AlPO4 (space group Cmcm) was studied in DFT (PBEsol) (remark: without LO-TO splitting), where its highest-frequency Γ mode without LO–TO splitting equals 1173 1/cm.
AlCoMn2 (space group F-43m) ([001] axis strained uniaxially by +1%) was studied in DFT (PBEsol) (remark: doubtful; without LO-TO splitting), where its highest-frequency Γ mode without LO–TO splitting equals 379 1/cm.
Within r2SCAN meta-GGA, RbBrCl2 (space group R-3m) (remark: without LO-TO splitting) is found to have a highest-frequency Γ mode without LO–TO splitting of 273 1/cm.
Within PET-OMat-S (machine-learned potential), Cu2NiBa (space group R3m) (remark: without LO-TO splitting) is found to have a highest-frequency Γ mode without LO–TO splitting of 231 1/cm.
Zn2PdBa (space group R-3m) was studied in HSE06 hybrid DFT (remark: without LO-TO splitting), where its highest-frequency Γ mode without LO–TO splitting equals 164 1/cm.
Within DFT (PBEsol), TlCs4Cl5 (space group I4) ([100] axis strained uniaxially by -1.2%) (remark: without LO-TO splitting) is found to have a highest-frequency Γ mode without LO–TO splitting of 128 1/cm.
In3Ti4 (space group P6/mmm) was studied in DFT (PBEsol) (remark: without LO-TO splitting), where its highest-frequency Γ mode without LO–TO splitting equals 276 1/cm.
Within HSEsol, Ru2Al3 (space group I4/mmm) (remark: without LO-TO splitting) is found to have a highest-frequency Γ mode without LO–TO splitting of 426 1/cm.
MgZn3Te4 (space group P3m1) was studied in DFT (PBEsol) (remark: without LO-TO splitting), where its highest-frequency Γ mode without LO–TO splitting equals 281 1/cm.
rock-salt ScS (space group Fm-3m) (-1.5% uniaxial strain along [001]) was studied in r2SCAN meta-GGA (remark: without LO-TO splitting), where its highest-frequency Γ mode without LO–TO splitting equals 348 1/cm.
RhNaS2 (space group P-3m1) was studied in r2SCAN meta-GGA (remark: without LO-TO splitting), where its highest-frequency Γ mode without LO–TO splitting equals 327 1/cm.
Within DFT (PBEsol), CuNa2LiO2 (space group I4/mmm) (remark: without LO-TO splitting) is found to have a highest-frequency Γ mode without LO–TO splitting of 786 1/cm.
Within r2SCAN meta-GGA, SnMgCuAgTe4 (space group I-4) ([001] axis strained uniaxially by +1%) (remark: without LO-TO splitting) is found to have a highest-frequency Γ mode without LO–TO splitting of 255 1/cm.
ordered AlP0.5As0.5 (space group P3m1) (-2.4% equibiaxial strain in (0001)) was studied in PET-OMAD-S (machine-learned potential) (remark: without LO-TO splitting), where its highest-frequency Γ mode without LO–TO splitting equals 430 1/cm.
auric bromide (space group P-1) was studied in rVV10 (remark: without LO-TO splitting), where its highest-frequency Γ mode without LO–TO splitting equals 225 1/cm.
ordered Cs0.5Li0.5I (space group P4/nmm) ([001] axis strained uniaxially by +1.5%) was studied in DFT (PBEsol) (remark: without LO-TO splitting), where its highest-frequency Γ mode without LO–TO splitting equals 320 1/cm.
Ga2Se2Te (space group I41md) was studied in DFT (PBEsol) (remark: without LO-TO splitting), where its highest-frequency Γ mode without LO–TO splitting equals 283 1/cm.
Within PET-OMAD-S (machine-learned potential), Al2GaP3 (space group C222_1) (remark: without LO-TO splitting) is found to have a highest-frequency Γ mode without LO–TO splitting of 438 1/cm.
Within HSE06 hybrid DFT, BAlAs2 (space group Pmm2) (-1.5% biaxial strain in the (001) plane) (remark: without LO-TO splitting) is found to have a highest-frequency Γ mode without LO–TO splitting of 652 1/cm.
Within r2SCAN meta-GGA, ordered Mg0.4Zn0.6S0.8Te0.2 (space group R3m) (+1.5% (0001) biaxial strain, out-of-plane dimension fixed) (remark: without LO-TO splitting) is found to have a highest-frequency Γ mode without LO–TO splitting of 389 1/cm.
Within PBEsol+D3, seleninyl difluoride (space group P2_1/m) (at 3 GPa) (remark: without LO-TO splitting) is found to have a highest-frequency Γ mode without LO–TO splitting of 929 1/cm.
tetrafluorogermane (space group I-43m) (at 1 GPa) was studied in HSE06+D3 (remark: without LO-TO splitting), where its highest-frequency Γ mode without LO–TO splitting equals 759 1/cm.
half-Heusler PdScSb (space group F-43m) was studied in HSE06 hybrid DFT (remark: without LO-TO splitting), where its highest-frequency Γ mode without LO–TO splitting equals 216 1/cm.
Within SevenNet-l3i5 (machine-learned potential), CaCu2SiS4 (space group I-42m) (+1.6% uniaxial strain along [100], other dimensions held) (remark: without LO-TO splitting) is found to have a highest-frequency Γ mode without LO–TO splitting of 479 1/cm.